1. Fe2CoCuN (space group P4/mmm), P substituting for N, 1 in 8: HSE06 net magnetic moment of the simulation cell (spin only) 57.56 μ_B, largest atomic spin magnetic moment 2.959 μ_B
2. AsB<sub>2</sub>In<sub>2</sub>Sb<sub>3</sub> (space group Cm): rev-vdW-DF2 electronic density of states near the Fermi level (within about 0.4 eV) 0.239 states/eV per atom
3. Au<sub>7</sub>Ge<sub>2</sub>In (space group I4/mmm): GGA-PBEsol minimum optical phonon frequency ω<sub>min</sub> at the Γ point (imaginary modes negative) 23.02 cm⁻¹
4. P<sub>3</sub>Sc<sub>7</sub> (space group P6<sub>3</sub>mc), W<sub>Sc</sub> (site 1 of 3), substituted fraction x = 1/28: vdW-DF2 (remark: doubtful: it includes the strain energy of another functional's geometry) energy of substitution 0.9 eV
5. LaPt<sub>3</sub>Sb (space group I4mm): HSE06 electronic density of states near the Fermi level (within about 0.4 eV) 0.412 states/eV per atom
6. Cr<sub>4</sub>HfW (space group F-43m), neutral V<sub>Cr</sub>, 24-atom host supercell: LDA electronic density of states near the Fermi level (within about 0.4 eV) 0.934 states/eV per atom
7. Cu<sub>3</sub>Sn (space group I4/mmm), neutral V<sub>Sn</sub>, 32-atom host supercell: r²SCAN+D3(BJ)-ATM (remark: doubtful) electronic density of states near the Fermi level (within about 0.4 eV) 0.227 states/eV per atom
8. Al<sub>2</sub>GaP<sub>2</sub>Sb(100) surface (space group I-4m2), slab thickness = 4.0 Å: WC electron affinity 3.7 eV
9. IrAsTe (space group P21/c), (001) surface, 12.4 Å film: LDA electron affinity 4.8 eV
10. Co<sub>6</sub>HfSi<sub>6</sub>TiZr (space group Fmm2): HSE06 electronic density of states near the Fermi level (within about 0.4 eV) 0.311 states/eV per atom
11. HfZr2SiC4 (space group P3m1), (11-20) surface, 3.4 Å film: GGA-PBEsol surface formation energy 1.3 J m-2
12. CuNiSc(100) surface (space group Cmcm), slab thickness = 5.9 Å: GGA-PBEsol electronic density of states near the Fermi level (within about 0.2 eV) 0.600 states/eV per atom
13. Li<sub>3</sub>O<sub>4</sub>Os(010) surface (space group C2/m), slab thickness = 5.8 Å: r²SCAN (remark: not the ground state) E<sub>vac</sub> − E<sub>VBM</sub> 4.9 eV
14. Ta4FeZn (space group P4/mcc), (101) surface, 5.8 Å film: HSE06 calculated VBM–CBM gap 0.0 eV
15. aluminium trichloride (space group R-3), 2D slab, 4 layers: HSE06+D3 electron effective mass m* 1.29 mₑ
16. STeW(001) surface (space group F-43m), slab thickness = 5.1 Å: r²SCAN+SOC (remark: doubtful: it includes the strain energy of another functional's geometry) surface formation energy 0.5 J m-2